Calculated properties

Gd<sub>3</sub>CoNi(100) surface (space group C2/m), terminated by Ni over Gd / r2SCAN / on-site magnetic moment μ of the outermost Gd atoms: 7.29 μ_B / on-site magnetic moment μ of the outermost Co atoms: 1.43 μ_B
cubic Laves phase UAl<sub>2</sub> / r2SCAN / total magnetic moment per atom: 0.00 μB per atom
B<sub>2</sub>SeS<sub>2</sub>(110) surface (space group I4<sub>1</sub>md), terminated by BS over Se, from the bulk band edges / HSE06 / IP: 6.02 eV
rock-salt PbTe(210) surface (space group Fm-3m), terminated by a half-occupied layer of PbTe over PbTe, from the bulk band edges / r²SCAN+rVV10 / E<sub>vac</sub> − E<sub>CBM</sub>: 3.77 eV [measured: PbTe (cubic, Fm-3m): electron affinity = 4.6 eV (298 K)]
AgZnCr4Se8 (space group F-43m), neutral Zn vacancy, Zn-rich / r2SCAN / formation energy of the unrelaxed defect: 2.59 eV / change in total magnetic moment: -1.4 μ_B
Sb<sub>2</sub>S<sub>3</sub> (space group C2/m), substitutional magnesium on the antimony site (MgSb), 4i position, fractional coordinates 0.25, 0, 0.68 / HSE06 (remark: further charges may be stable) / (1+/1-) defect level above the top of the valence band: 0.12 eV / (1+/1-) defect level below the bottom of the conduction band: 1.64 eV
Y<sub>2</sub>(CN<sub>2</sub>)<sub>3</sub> (space group C2/m), substitutional magnesium on the yttrium site (MgY) / r²SCAN with HSE06 band edges (remark: further charges may be stable) / E<sub>ZPL</sub> (electron capture, initial charge 0): 2.53 eV / Franck–Condon relaxation energy on electron trapping by the 0 charge state: 0.69 eV / average phonon energy for electron capture in charge state 0: 48 meV / HR factor S, lower limit (e⁻ capture, charge state 0): 14.4 / classical barrier height E<sub>b</sub> for radiationless electron capture at defect charge 0: 1.22 eV / photoluminescence peak energy for radiative recombination of a conduction-band electron with the defect in charge state 0: 1.84 eV
HfI<sub>4</sub> (space group C2/c), hafnium vacancy (VHf) / HSE06 / (2+/0) defect level above the top of the valence band: 0.04 eV / (2+/0) defect level below the bottom of the conduction band: 2.82 eV / acceptor ionization energy (0/1-): 1.36 eV / (0/1-) defect level below the bottom of the conduction band: 1.51 eV / (1-/2-) defect level above the top of the valence band: 1.56 eV / (1-/2-) defect level below the bottom of the conduction band: 1.31 eV
B-Nb<sub>2</sub>O<sub>5</sub>, niobium vacancy (VNb) / HSE06 (remark: further charges may be stable) / (1-/5-) defect level above the top of the valence band: 2.36 eV / (1-/5-) defect level below the bottom of the conduction band: 1.74 eV
rhombohedral YOF, V<sub>O</sub> migration, 2+ charge state / HSE06 (remark: not checked against measurements) / E<sub>mig</sub> for a single NN jump of 2.78 Å: 0.82 eV
BaTm2CoO5 (space group Pnma), (100) surface, ending in 2 O over Tm, from the bulk band edges / r²SCAN+U (remark: 4f levels left out) / IP: 4.24 eV
CaCu2O4 (space group I41/a), O vacancy / r²SCAN with HSE06 band edges (remark: further charges may be stable) / emission FWHM at room temperature for electron capture in charge state +2: 0.26 eV
Bi<sub>2</sub>In<sub>4</sub>S<sub>9</sub> (space group P-3c1), sulfur self-interstitial (S<sub>i</sub>) / HSE06 (remark: further charges may be stable) / (4+/2+) defect level above the top of the valence band: 0.24 eV / (4+/2+) defect level below the bottom of the conduction band: 1.71 eV / (2+/0) defect level above the top of the valence band: 0.75 eV / (2+/0) defect level below the bottom of the conduction band: 1.20 eV / (0/2-) defect level above the top of the valence band: 1.78 eV / (0/2-) defect level below the bottom of the conduction band: 0.17 eV
Cs2GeCl6 (space group Fm-3m), Ge vacancy / r²SCAN+rVV10 with HSE06 band edges / (2+/1+) defect level above the top of the valence band: 0.77 eV / (2+/1+) defect level below the bottom of the conduction band: 2.69 eV / (1+/0) defect level above the top of the valence band: 0.93 eV / donor ionization energy (1+/0): 2.54 eV / (1-/2-) defect level above the top of the valence band: 3.03 eV / (1-/2-) defect level below the bottom of the conduction band: 0.44 eV
Sr<sub>2</sub>NbN<sub>3</sub> (space group C2/c), substitutional sulfur on the nitrogen site (SN), frac. coords [0.17, 0.34, 0.37], Wyckoff symbol 8f / r²SCAN with HSE06 band edges / FWHM at room temperature of the luminescence from hole capture by a centre of charge 0: 0.50 eV
Zr<sub>3</sub>Pd<sub>4</sub>Bi<sub>2</sub>Sb<sub>2</sub>(001) surface (space group I-42m), terminated by a half-occupied layer of ZrBi<sub>2</sub> over 2 Pd, from the bulk band edges / r2SCAN / E<sub>vac</sub> − E<sub>CBM</sub>: 3.77 eV